{"compound": "trigonal InGa3Al2N6", "space_group": "P3m1", "method": "PET-MAD-S 1.6 (machine-learned potential)", "average volume per atom [Å^3/atom]": 11.7}
{"compound": "orthorhombic Ga5AlP6", "space_group": "C222", "system": "-1.2% (001) biaxial strain", "method": "PBEsol+D3(BJ)", "conduction-band effective mass [m_0]": 0.34}
{"compound": "monoclinic TaNb2CO2", "space_group": "Cm", "system": "in the unit cell of TaNb2CN2", "method": "DFT-PBE", "theoretical Eg [eV]": 0.00}
{"compound": "rhombohedral HfSi6C7", "space_group": "R3m", "method": "DFT-PBE", "average volume per atom [Å^3/atom]": 11.2}
{"compound": "tetragonal EuBi3", "space_group": "P4/mmm", "system": "+1.5% (001) biaxial strain", "method": "DFT-r2SCAN", "average volume per atom [Å^3/atom]": 31.4}
{"compound": "ScGaAlN3", "space_group": "I4mm", "system": "-2% biaxial strain in the (001) plane", "method": "revPBE", "theoretical minimum direct band gap [eV]": 0.884}
{"compound": "Al3P2As", "space_group": "P3m1", "method": "DFT-PBEsol", "conduction-band effective mass [m_0]": 0.32}
{"compound": "cubic ordered Si0.5Sn0.5", "space_group": "Fm-3m", "method": "DFT-PBEsol", "mass per unit volume [g/cc]": 5.614, "average nearest-neighbor distance ⟨dNN⟩ [Å]": 2.790, "lattice parameter along the a axis [Å]": 5.579, "min. NN distance for Sn [Å]": 2.790}